According to hybrid DFT (HSE06), the (100) surface of ZrInTe in I4/mmm, no. 139 (thickness t = 4.0 Å) has a density of states within about 0.2 eV of the Fermi level of 0.859 states/eV per atom.
At the DFT (PBEsol) level, a neutral Pd-on-In antisite (next to 12 Pd) in Pd7In3 in C2/m (30-atom cell) (remark: doubtful: it relaxed to a cell whose proportions differ from the given one's by over 8%) shows a density of states within about 0.4 eV of the Fermi level of 0.519 states/eV per atom.
At the DFT (LDA) level, VAu3 in Pm-3m, no. 221 shows a spin polarisation near the Fermi level of 52.73 % and a largest spin moment on one atom of 2.413 μB.
At the DFT (PBEsol) level, Al_{Ga} (site 2 of 3) in Ca2Pd3AuGa4 in C222, no. 21 (sublattice concentration 1/12) shows a lattice constant a of 6.026 Å, a lattice constant b of 6.318 Å, a lattice constant c of 9.930 Å, a mean distance from the doped site to its 4 nearest neighbours of 2.504 Å and a change in volume per atom of 0.223 %.
At the hybrid DFT (HSE06) level, a neutral N interstitial in BaPtAuAs2 in P4/nmm (30-atom cell) shows a density of states within about 0.4 eV of the Fermi level of 0.279 states/eV per atom.
According to hybrid DFT (HSE06), Zr substituting for V in Ta2V3Mo in R-3m (1 in 12) has a substitution energy of 1.96 eV.
At the revTPSS level, v_{Sb}⁰ in CsKCd2Sb2 in P-3m1, no. 164 (24-atom simulation cell) (remark: doubtful) shows a net spin moment of the cell of 0.397 μB and a largest spin moment on one atom of 0.021 μB.
At the HSEsol level, Hf6Re2WPt3 in Cmmm shows a computed band gap of 0.00 eV.
According to r²SCAN+SOC, In4GaAs3Sb2 in Cm, no. 8 (remark: doubtful: it includes the strain energy of another functional's geometry) has a formation energy of -0.31 eV per atom.
According to optB88-vdW, Va_{Hf}⁰ in ordered Hf0.5Zr0.5V2 in F-43m, no. 216 (24-atom supercell, referenced to the pure elements) (remark: doubtful: it includes the strain energy of another functional's geometry) has a formation energy of 3.12 eV.
At the HISS level, the (101) surface of Pt5Zn4Ga in P4/mmm, no. 123 (thickness t = 11.2 Å) shows a work function of 4.81 eV.
According to DFT (PBEsol), the (100) surface of GaAl2N3 in I-4m2 (4.7 Å film) has a surface energy of 2.35 J/m².
According to SevenNet-l3i5 (machine-learned potential), Ba_{Ca}⁰ (next to 3 Ba, 6 Ca and 3 Sr) in BaSr2Ca4 in P3m1, no. 156 (28-atom supercell, referenced to the pure elements) has a formation energy of -0.04 eV.
At the hybrid DFT (HSE06) level, the (11-20) surface of CaY2Te3 in P-3m1, no. 164 (thickness t = 6.5 Å) shows a work function of 2.78 eV.
According to DFT (PBEsol), Fe2Ir3Zn in P4/mmm, no. 123 has a lowest optical phonon at the zone centre (negative if imaginary) of 73.41 cm⁻¹.
At the rev-vdW-DF2 level, Mo2VSe5Te in Cm, no. 8 shows a formation energy of -0.61 eV per atom.